Calculated properties

rhombohedral indium gallium zinc oxide in R3m, Zn-site Ag, ordered model, charge +1, no free-carrier scattering, 1e20 defects/cm³ / r²SCAN + T-matrix and Boltzmann transport (remark: this method missed its lab check on dopants that give free carriers; the defect's scattering is probably a little low; the real, disordered material conducts heat much less well) / average defect scattering rate of 0.5 THz phonons from the force-constant difference alone 0.044 ns⁻¹ / average defect scattering rate of 1 THz phonons from the force-constant difference alone 0.77 ns⁻¹ / average defect scattering rate of 1.5 THz phonons from the force-constant difference alone 5.5 ns⁻¹ / average defect scattering rate of 2 THz phonons from the force-constant difference alone 38 ns⁻¹ / average defect scattering rate of 3 THz phonons from the force-constant difference alone 69 ns⁻¹ / average defect scattering rate of 4 THz phonons from the force-constant difference alone 48 ns⁻¹
cubic AlOs in Pm3̄m, Br diffusing interstitially / RPBE + harmonic transition-state theory on rescaled r²SCAN geometries and vibrations (remark: not checked against measurements; the small cell strains the interstitial, raising its energy; the small cell strains the saddle, raising its energy; most of the impurity would be trapped at vacancies, so a measured diffusivity would be lower) / base-10 logarithm of the diffusivity D (m²/s) at 100 °C -18.5 / base-10 logarithm of the diffusivity D (m²/s) at 400 °C -13.1 / base-10 logarithm of the diffusivity D (m²/s) at 800 °C -10.6 / Arrhenius activation energy E_a of diffusion at 400 °C 0.89 eV / log10 of the diffusion pre-exponential factor D_0 (m²/s) at 400 °C -6.4
reactant complex of the gas-phase oxidative addition Cu(hfac) + SiH2Cl2 → CuH(SiHCl2)(hfac), singlet; hfac: hexafluoroacetylacetonate / r²SCAN-D4//ωB97X-D3(BJ) (remark: not checked against measurements) / enthalpy minus the summed enthalpies of the isolated reactants, all at 298 K -84.5 kJ mol⁻¹
oxygen vacancy near the interface of (11̄00)-oriented GaN with SiO₂, 3.9 Å into the amorphous SiO2 from interface 1, at a site bonded to 2 Si, Fermi level at the VBM of GaN, against O2 molecules / HISS (remark: one site in one model; not checked against measurements) / ΔH_f (q = +2) 2.82 eV / ΔH_f (q = +1) 4.70 eV / ΔH_f (q = 0) 5.46 eV
CH₃N(C)CH₂C(CH₃)O* + O* → CH₃N(C)CH₂C(CH₂)O* + OH* on Ni(111) / optB88-vdW//rev-vdW-DF2 (remark: not checked against measurements) / Δ_rE for separately adsorbed species -0.08 eV
gaseous Mg(OH)(dmap), name: (1-dimethylamino-2-propoxo)(hydroxo)magnesium / ωB97M-V without VV10//ωB97X-D3(BJ) / μ 3.55 D
In substituting for Si in free-standing monolayer WSi₂N₄ / hybrid DFT (HSE06) (remark: depends on the cell's size; not checked against measurements) / formation energy when neutral (from solid In and diamond-structure Si) 4.55 eV
interstitial F near the interface of amorphous HfO2 on amorphous In3GaZn2O8, 0.6 Å into the amorphous HfO2 from interface 2, bonded to 1 Hf at charge +1, bonded to 2 Hf at charge -1 / HISS (remark: one site in one model; a metastable level in HSE06; includes a wider rearrangement of the stack; involves a charge at which the stack's own anions bond to each other; not converged with the cell's size; the same calculation in HSE06 missed its lab check) / (+1/0) charge transition level above the VBM of amorphous In₃GaZn₂O₈ 2.21 eV
gas-phase ion-pair formation e⁻ + LaCp2H → LaCpH⁺ + Cp⁻ + e⁻ / ωB97M-V//ωB97X-D3(BJ) (remark: not checked against measurements) / 0 K thermochemical limit for the reaction 7.57 eV
Si–Si bond cleavage in the silicon cluster model SiF₃-SiH₃ by HF and H₃O⁺ in aqueous solution, 3 further explicit waters, etchant at 1 mol/L, its parts already together, associative path / DLPNO-CCSD(T)/CBS//B3LYP-D4 plus ωB97M-V/SMD solvation (remark: this method missed its lab check; the change with temperature is unreliable) / decadic logarithm of the Eyring–Polanyi rate per bond in s⁻¹ at 80 °C with the pre-formed etchant complex at 1 mol dm⁻³ -9.9
reaction RuO₄* → RuO₃* + O* on Ru/Si-terminated CsCl-type RuSi(110) with 7.2 CH₃ per nm² preadsorbed, 0.97 nm² cell / r²SCAN+rVV10//rev-vdW-DF2 (remark: the same calculation in rev-vdW-DF2 missed its lab check on clean surfaces' barriers; the surface itself rearranges; an adsorbed state may be short-lived; no saddle, and the path may rise further) / maximum energy along the proposed reaction path, relative to the adsorbed reactant 0.32 eV
rhombohedral PZT 50/50 in R3m, Pb-site Nb, on the 3a site with 9 O neighbours at a mean 2.77 Å / DD-RSH-CAM / lowest stable net charge -1 e
Zr at the Σ3 (112)[1-10] symmetric tilt grain boundary in fcc Al, one solute atom per 0.78 nm² / RPBE (remark: the same calculation in r2SCAN missed its lab check; may depend on the cell's size) / solute binding energy at the most stable site relative to a substitutional site in bulk Al, negative if bound -0.45 eV
splitting of a free WHCl₅ molecule into neutral WHCl₄ and Cl fragments / CCSD(T)//ωB97X-D3(BJ) (remark: not checked against measurements) / bond cleavage energy at 0 K 2.17 eV
added Li atom in a-TiSi₂O₆, charge +1, Fermi level at mid-gap, mean over cells' lowest sites / DFT (r2SCAN) (remark: not checked against measurements; a learned potential made the glass) / formation energy in the Li-rich limit (bulk Li reference) -3.23 eV / dissolution energy with respect to a free Li atom -4.81 eV
amorphous Si₃₀B₈O₇₂ (borosilicate glass, 4 B : 15 Si), reaction Si-O + HCl → Si-Cl + H-O of one molecule with one Si-O bond, at one 1.62 Å bond picked as typical, with the attacked Si bonded to 4 O, and the leaving O to 2 Si at an angle of 151° to the bond / PBE0-D3(BJ) on r²SCAN+rVV10 geometries (remark: the same calculation in r2SCAN+rVV10 missed its lab check on reaction energies; the glass is a bond-switching model) / energy of reaction from the separated gas molecule and glass, negative when energetically favored 1.21 eV